DFT results

Crystal & Space group & Functional & Result \\
\hline
BaSr$_{2}$F$_{8}$ & Cm & r2SCAN meta-GGA & onset of opposite-spin states below the top of the valence band 0.04 eV; width of the fully spin-polarized energy window above the CBM 6.70 eV \\
Hf5Zr2N2 & C2/m & r2SCAN meta-GGA & number of interstitial electrons per formula unit 0.11 \\
Li$_{3}$MnV$_{4}$O$_{12}$ & P1 & r²SCAN+U & n(Mn 3d) per atom summed over filled states 5.1; occupied Mn 3d band centre relative to the VBM -3.66 eV; n(V 3d) per atom summed over filled states 2.9; occupied V 3d band centre relative to the VBM -5.50 eV; n(O 2p) per atom summed over filled states 4.9; occupied O 2p band centre relative to the VBM -4.72 eV \\
Nb$_{5}$Mo$_{4}$Cr & P4/mmm & r2SCAN meta-GGA & mean atomic volume 16 A^3/atom \\